monoclinic HfO2(001) hydroxylated to 7.6 bridged OH groups/nm², Hf atom (bonded to 3 N and 2 C, and to 2 O of the surface) of intact adsorbed HfCp(NMe2)3, surface coverage 0.95 nm⁻²; r²SCAN ΔSCF on r²SCAN+rVV10 geometries (remark: not checked against measurements; partly dissociated, with a bond stretched by over 18%; at best metastable, as a reacted form is lower; less sure for a transition metal in a compound); core-level Hf 4f7/2 binding-energy shift (relative to Hf bonded to 3 N and 5 C in gaseous HfCp(NMe2)3) 0.25 eV; initial-state part of the Hf 4f7/2 shift (relative to Hf bonded to 3 N and 5 C in gaseous HfCp(NMe2)3) 1.18 eV; final-state (screening) part of the Hf 4f7/2 shift (relative to Hf bonded to 3 N and 5 C in gaseous HfCp(NMe2)3) -0.93 eV